{"compound": "amorphous indium-zinc oxide (1:3 In:Zn)", "system": "Zn atom (bonded to 4 O; 3.62 Å from the defect) at an O vacancy holding two H (charge 0; as two H on metals; the missing O was bonded to 3 In and 1 Zn; nearest metals In at 2.1 Å, Zn at 2.1 Å, In at 2.2 Å, In at 2.6 Å and Zn at 2.9 Å)", "method": "r²SCAN", "remark": "such values missed their lab check; a learned potential made the glass", "⁶⁷Zn NQCC (C_Q) [MHz]": -17.9, "EFG asymmetry parameter η": 0.56}